compound	functional	remark	result
a single Cu adatom at a close-packed step, with In in every second site of its edge, of Cu(100)	r²SCAN+rVV10	this method missed its lab check on barriers; the adatom is metastable, as it's lower once it enters or rearranges the surface; it may sink or react before it hops; the added element's arrangement is assumed	upper-terrace diffusion barrier (hopping) 0.618 eV; edge-diffusion activation barrier at the lower step edge (hop mechanism) 0.464 eV; Ehrlich–Schwöbel barrier via hopping (saddle-point energy at the step minus that on the terrace) 0.196 eV; Eex for descent of the step (from the upper edge) 0.189 eV; ESB for descent by exchange (descent transition state relative to terrace transition state) -0.336 eV
single ruthenium adatom at the Mg-substituted A step (square microfacet) of Ru(0001), Mg in every third edge site	r²SCAN+rVV10	this method missed its lab check on barriers; the adatom is metastable, as it's lower once it enters or rearranges the surface; the program warned about an electronic state; the slab's magnetism may be an artefact; the added element's arrangement is assumed	upper-terrace diffusion barrier (hopping) 0.669 eV; Ehrlich–Schwöbel barrier via hopping (saddle-point energy at the step minus that on the terrace) 0.472 eV; ESB for descent by exchange (descent transition state relative to terrace transition state) 0.063 eV
adsorbed Cu monomer at a type-B step (triangular microfacet) on Rh(111)	r²SCAN+rVV10	this method missed its lab check on barriers; the slab's magnetism may be an artefact	upper-terrace diffusion barrier (hopping) 0.125 eV; edge-diffusion activation barrier at the lower step edge (hop mechanism) 0.483 eV; activation energy for hopping down over the step edge, starting at the upper edge 0.560 eV; Ehrlich–Schwöbel barrier via hopping (saddle-point energy at the step minus that on the terrace) 0.485 eV; Eex for descent of the step (from the upper edge) 0.590 eV; ESB for descent by exchange (descent transition state relative to terrace transition state) 0.514 eV
Mo adatom at a close-packed step on Mo(110) with Sb at alternate step-edge sites	DFT-PBEsol	the same calculation in r2SCAN+rVV10 missed its lab check on barriers; the adatom is metastable, as it's lower once it enters or rearranges the surface; the added element's arrangement is assumed	upper-terrace diffusion barrier (hopping) 0.588 eV; edge-diffusion activation barrier at the lower step edge (hop mechanism) 0.765 eV; activation energy for hopping down over the step edge, starting at the upper edge 3.107 eV; Ehrlich–Schwöbel barrier via hopping (saddle-point energy at the step minus that on the terrace) 2.519 eV; Eex for descent of the step (from the upper edge) 1.300 eV; ESB for descent by exchange (descent transition state relative to terrace transition state) 0.712 eV
lone iridium adatom at a B step on Ir(111) whose edge has copper in every second site	DFT-PBEsol	the same calculation in r2SCAN+rVV10 missed its lab check on barriers; the adatom is metastable, as it's lower once it enters or rearranges the surface; the added element's arrangement is assumed	upper-terrace diffusion barrier (hopping) 0.447 eV; edge-diffusion activation barrier at the lower step edge (hop mechanism) 0.695 eV; activation energy for hopping down over the step edge, starting at the upper edge 1.362 eV; Ehrlich–Schwöbel barrier via hopping (saddle-point energy at the step minus that on the terrace) 0.574 eV; Eex for descent of the step (from the upper edge) 0.590 eV; ESB for descent by exchange (descent transition state relative to terrace transition state) -0.199 eV